Computed values

gaseous SO (name: sulfur monoxide) was studied in G0W0@ωB97X-D3(BJ)//ωB97X-D3(BJ) (remark: not checked against measurements), where its binding energy of occupied level 7, counted from the highest, with levels of like energy grouped equals 22.1 eV, its binding energy of occupied level 8, counted from the highest, with levels of like energy grouped equals 32.1 eV and its binding energy of occupied level 9, counted from the highest, with levels of like energy grouped equals 33.5 eV. gaseous BH2(tBu) (name: (tert-butyl)borane) was studied in G0W0@ωB97X-D3(BJ)//ωB97X-D3(BJ), where its binding energy of occupied level 7, counted from the highest, with levels of like energy grouped equals 15.0 eV, its binding energy of occupied level 8, counted from the highest, with levels of like energy grouped equals 15.2 eV, its binding energy of occupied level 9, counted from the highest, with levels of like energy grouped equals 16.9 eV and its binding energy of occupied level 10, counted from the highest, with levels of like energy grouped equals 19.1 eV. gaseous ZrCl3(NCO) (name: trichloro(isocyanato)zirconium) was studied in G0W0@ωB97X-D3(BJ)//ωB97X-D3(BJ) (remark: not checked against measurements), where its binding energy of occupied level 7, counted from the highest, with levels of like energy grouped equals 16.4 eV, its binding energy of occupied level 8, counted from the highest, with levels of like energy grouped equals 16.8 eV, its binding energy of occupied level 9, counted from the highest, with levels of like energy grouped equals 18.2 eV, its binding energy of occupied level 10, counted from the highest, with levels of like energy grouped equals 24.8 eV, its binding energy of occupied level 11, counted from the highest, with levels of like energy grouped equals 29.0 eV and its binding energy of occupied level 12, counted from the highest, with levels of like energy grouped equals 34.6 eV. gaseous CH3CF2CH3 (name: 2,2-difluoropropane) was studied in G0W0@ωB97X-D3(BJ)//ωB97X-D3(BJ), where its binding energy of occupied level 7, counted from the highest, with levels of like energy grouped equals 17.6 eV and its binding energy of occupied level 8, counted from the highest, with levels of like energy grouped equals 18.6 eV. gaseous BFBr2 (name: dibromofluoroborane) was studied in G0W0@ωB97X-D3(BJ)//ωB97X-D3(BJ), where its binding energy of occupied level 7, counted from the highest, with levels of like energy grouped equals 17.3 eV, its binding energy of occupied level 8, counted from the highest, with levels of like energy grouped equals 17.5 eV and its binding energy of occupied level 9, counted from the highest, with levels of like energy grouped equals 19.9 eV. gaseous Re(OMe) (name: methoxorhenium) was studied in G0W0@ωB97X-D3(BJ)//ωB97X-D3(BJ) (remark: not checked against measurements), where its binding energy of occupied level 7, counted from the highest, with levels of like energy grouped equals 11.6 eV, its binding energy of occupied level 8, counted from the highest, with levels of like energy grouped equals 12.1 eV, its binding energy of occupied level 9, counted from the highest, with levels of like energy grouped equals 15.4 eV, its binding energy of occupied level 10, counted from the highest, with levels of like energy grouped equals 15.7 eV, its binding energy of occupied level 11, counted from the highest, with levels of like energy grouped equals 16.1 eV and its binding energy of occupied level 12, counted from the highest, with levels of like energy grouped equals 22.3 eV. gaseous Ir(C2H4) (name: (ethylene)iridium) was studied in G0W0@ωB97X-D3(BJ)//ωB97X-D3(BJ) (remark: not checked against measurements), where its binding energy of occupied level 7, counted from the highest, with levels of like energy grouped equals 9.4 eV, its binding energy of occupied level 8, counted from the highest, with levels of like energy grouped equals 9.8 eV, its binding energy of occupied level 9, counted from the highest, with levels of like energy grouped equals 11.3 eV, its binding energy of occupied level 10, counted from the highest, with levels of like energy grouped equals 13.0 eV, its binding energy of occupied level 11, counted from the highest, with levels of like energy grouped equals 15.0 eV and its binding energy of occupied level 12, counted from the highest, with levels of like energy grouped equals 15.9 eV. gaseous Mo(O2CH) (name: (formato)molybdenum) was studied in G0W0@ωB97X-D3(BJ)//ωB97X-D3(BJ) (remark: not checked against measurements), where its binding energy of occupied level 7, counted from the highest, with levels of like energy grouped equals 11.8 eV, its binding energy of occupied level 8, counted from the highest, with levels of like energy grouped equals 14.8 eV, its binding energy of occupied level 9, counted from the highest, with levels of like energy grouped equals 15.6 eV, its binding energy of occupied level 10, counted from the highest, with levels of like energy grouped equals 16.6 eV, its binding energy of occupied level 11, counted from the highest, with levels of like energy grouped equals 19.8 eV and its binding energy of occupied level 12, counted from the highest, with levels of like energy grouped equals 30.0 eV. Within G0W0@ωB97X-D3(BJ)//ωB97X-D3(BJ), gaseous WOCl4(OMe2) (name: tetrachloro(dimethyl ether)oxotungsten) (remark: not checked against measurements) is found to have a binding energy of occupied level 7, counted from the highest, with levels of like energy grouped of 12.9 eV, a binding energy of occupied level 8, counted from the highest, with levels of like energy grouped of 13.2 eV, a binding energy of occupied level 9, counted from the highest, with levels of like energy grouped of 13.8 eV, a binding energy of occupied level 10, counted from the highest, with levels of like energy grouped of 14.5 eV, a binding energy of occupied level 11, counted from the highest, with levels of like energy grouped of 14.5 eV and a binding energy of occupied level 12, counted from the highest, with levels of like energy grouped of 14.7 eV. Within G0W0@ωB97X-D3(BJ)//ωB97X-D3(BJ), gaseous AuMe(NH3) (name: ammine(methyl)gold) (remark: not checked against measurements) is found to have a binding energy of occupied level 7, counted from the highest, with levels of like energy grouped of 20.7 eV and a binding energy of occupied level 8, counted from the highest, with levels of like energy grouped of 29.5 eV. gaseous Rh(CO)2 (name: dicarbonylrhodium) was studied in G0W0@ωB97X-D3(BJ)//ωB97X-D3(BJ) (remark: not checked against measurements), where its binding energy of occupied level 7, counted from the highest, with levels of like energy grouped equals 15.5 eV, its binding energy of occupied level 8, counted from the highest, with levels of like energy grouped equals 15.7 eV, its binding energy of occupied level 9, counted from the highest, with levels of like energy grouped equals 15.8 eV, its binding energy of occupied level 10, counted from the highest, with levels of like energy grouped equals 16.1 eV, its binding energy of occupied level 11, counted from the highest, with levels of like energy grouped equals 18.9 eV and its binding energy of occupied level 12, counted from the highest, with levels of like energy grouped equals 34.7 eV. gaseous ZrCl4(NCMe) (name: (acetonitrile)tetrachlorozirconium) was studied in G0W0@ωB97X-D3(BJ)//ωB97X-D3(BJ) (remark: not checked against measurements), where its binding energy of occupied level 7, counted from the highest, with levels of like energy grouped equals 12.7 eV, its binding energy of occupied level 8, counted from the highest, with levels of like energy grouped equals 13.0 eV, its binding energy of occupied level 9, counted from the highest, with levels of like energy grouped equals 14.3 eV, its binding energy of occupied level 10, counted from the highest, with levels of like energy grouped equals 16.4 eV, its binding energy of occupied level 11, counted from the highest, with levels of like energy grouped equals 17.4 eV and its binding energy of occupied level 12, counted from the highest, with levels of like energy grouped equals 18.8 eV.